{"compound": "MgSi23", "space_group": "Pm-3n", "system": "temperature: 1200", "method": "PET-MAD, by classical dynamics", "mean linear thermal expansion coefficient from 300 to 1200 K by molecular dynamics with a universal interatomic potential [ppm/K]": 6.5}